ZrTi2 (P6/mmm, hexagonal), biaxially strained by +1.5% in the (0001) plane
functional: DFT-PBEsol
lowest Γ-point phonon frequency excluding acoustic modes (imaginary reported as negative): 115.2 cm⁻¹

NbMoRu2 (P4/mmm, tetragonal)
functional: DFT-PBEsol
lowest Γ-point phonon frequency excluding acoustic modes (imaginary reported as negative): 116.2 cm⁻¹

Ba2TiNbS6 (P-3m1)
functional: MACE-MPA-0 (machine-learned potential)
lowest Γ-point phonon frequency excluding acoustic modes (imaginary reported as negative): -44.38 cm⁻¹

TaN (tantalum nitride) (P63/mmc, hexagonal)
functional: DFT-r2SCAN
lowest Γ-point phonon frequency excluding acoustic modes (imaginary reported as negative): 143.5 cm⁻¹